First-principles data

Calculations on the Va_{S} (q = 0) defect (2-fold site) in GaNbS2Se2 [Pm] (24-atom cell, from the pure elements) with MACE-MPA-0+D3(BJ) (machine-learned potential) yield an energy of formation of 1.64 eV. With r²SCAN+rVV10, we obtain for the Va_{Mo} (q = 0) defect in 2H-MoSe2 (24-atom cell, Mo-rich) an energy of formation of 5.62 eV. With r²SCAN, we obtain for the S_{Se} (q = 0) defect in CdHgSSe [R3m] (28-atom cell, from the pure elements) (remark: doubtful: it includes the strain energy of another functional's geometry) an energy of formation of 0.09 eV. With LDA, we obtain for a neutral K vacancy in KRbSn2O3 [R-3m] (28-atom cell, from the pure elements) an energy of formation of 2.84 eV. Calculations on the Va_{P} (q = 0) defect in K4HgP2 [R-3m] (28-atom cell, from the pure elements) with PBE+D3(BJ) (remark: doubtful: it includes the strain energy of another functional's geometry) yield an energy of formation of 2.70 eV. Calculations on the Si_{Ge} (q = 0) defect in GeSi5 [P2/m] (24-atom cell, Si-rich) with PBE yield an energy of formation of 0.04 eV. Calculations on the Va_{N} (q = 0) defect in Ti4CN [Cmmm] (24-atom cell, from the pure elements) with PBE (remark: doubtful: it includes the strain energy of another functional's geometry) yield an energy of formation of 4.91 eV. With PBE, we obtain for the Va_{Ga} (q = 0) defect (site 1 of 2) in InGaAlP3 [P3m1] (36-atom cell, from the pure elements) an energy of formation of 4.27 eV. With PBE+D3(BJ), we obtain for the Sn_{S} (q = 0) defect in berndtite (SnS2) [P-3m1] (under +1% of biaxial strain in the (0001) plane, 27-atom cell, Sn-rich) an energy of formation of 1.34 eV. Calculations on a neutral Cl vacancy in K2PdCl4 [P4/mmm] (28-atom cell, from the pure elements) with optB86b-vdW (remark: doubtful: it includes the strain energy of another functional's geometry) yield an energy of formation of 2.74 eV. Calculations on a neutral Se-on-Te antisite in PtSeTe [P3m1] (27-atom cell, from the pure elements) with r²SCAN+D3(BJ) yield an energy of formation of 0.04 eV. Calculations on the Va_{Ge} (q = 0) defect (next to 1 Ge and 3 Si) in Ge3Si5 [Amm2] (32-atom cell, Ge-rich) with PBE (remark: doubtful: it includes the strain energy of another functional's geometry) yield an energy of formation of 2.95 eV. Calculations on a neutral N vacancy (site 2 of 4) in ZrTiN2 [Cmmm] (32-atom cell, from the pure elements) with PBEsol (remark: doubtful) yield an energy of formation of 3.10 eV. Calculations on the Va_{F} (q = 0) defect (next to 1 Co, 1 Fe and 2 Na) in Na2FeCoF6 [C2/m] (30-atom cell, from the pure elements) with LDA yield an energy of formation of 5.18 eV. Calculations on the Va_{Al} (q = 0) defect in AlB2N2P [Cm] (36-atom cell, from the pure elements) with r²SCAN+D3(BJ) yield an energy of formation of 6.10 eV. Calculations on a neutral Cd vacancy (site 4 of 4) in Cd4Hg2SSe5 [P3m1] (36-atom cell, from the pure elements) with PET-OMat-S (machine-learned potential) yield an energy of formation of 2.95 eV. With PBEsol, we obtain for the Va_{Zr} (q = 0) defect in HfZr2CN2 [P-3m1] (24-atom cell, from the pure elements) an energy of formation of 5.25 eV. With vdW-DF-C09, we obtain for the Sb_{Al} (q = 0) defect in InAlNSb [P3m1] (36-atom cell, from the pure elements) (remark: doubtful: it includes the strain energy of another functional's geometry) an energy of formation of 2.40 eV. Calculations on a neutral Mo interstitial in MoP [P3m1] (36-atom cell, P-rich) with PBEsol yield an energy of formation of 9.12 eV. With optB88-vdW, we obtain for the Va_{V} (q = 0) defect (next to 2 C and 3 O) in Al3V3C4O4 [Pm] (28-atom cell, from the pure elements) (remark: doubtful: it includes the strain energy of another functional's geometry) an energy of formation of 1.01 eV. With PET-OMat-S (machine-learned potential), we obtain for the Pd_{As} (q = 0) defect in Pd5InAs [P4/mmm] (28-atom cell, from the pure elements) an energy of formation of 2.81 eV. Calculations on the In_{Sb} (q = 0) defect (next to 3 Al and 1 In) in InAlSb2 [P3m1] (36-atom cell, from the pure elements) with PBEsol yield an energy of formation of 1.69 eV. Calculations on the La_{Al} (q = 0) defect in La2CrAlO6 [R-3] (40-atom cell, from the pure elements) with WC (remark: doubtful: it includes the strain energy of another functional's geometry) yield an energy of formation of 3.67 eV. With r²SCAN, we obtain for the H_{i} (q = 0) defect in SnSi2Ge3 [Cm] (36-atom cell, from the pure elements) (remark: doubtful: it includes the strain energy of another functional's geometry) an energy of formation of 1.71 eV.